Calculated properties

Formula  Symmetry  System  Functional  Result
cubic AgBiLi2  F-43m, No. 216  uniaxial [001] strain of +1%  LDA  density of states within about 0.2 eV of the Fermi level 0.075 states/eV per atom
tetragonal AsCu2GeP  P4mm, No. 99  -  GGA-PBE  density of states within about 0.2 eV of the Fermi level 0.354 states/eV per atom
trigonal C3Ge2Si5  P3m1, No. 156  -  LDA  density of states within about 0.2 eV of the Fermi level 0.222 states/eV per atom
hexagonal ordered Ru2Ge0.5Sn0.5  P-6m2, No. 187  in the unit cell of Pt4GeSn  GGA-PBE  density of states within about 0.2 eV of the Fermi level 1.490 states/eV per atom; spin polarisation near the Fermi level -37.10 %; largest spin moment on one atom 0.706 μB